DFT results

1. a-SiO₂ with 1.4 free OH/nm², recoil ejection of Si from the surface, Si bonded to 4 O atoms of the slab and 1.27 Å lower than the highest atom, initial velocity along the outward normal, 1.45 nm² supercell, T = 0 K: r2SCAN molecular dynamics (remark: not checked against measurements; a learned potential made the glass) outward kinetic energy of escaped silicon (estimated, 23.43 eV recoil) 0.49 eV, outward kinetic energy of escaped silicon (estimated, 27.56 eV recoil) 5.65 eV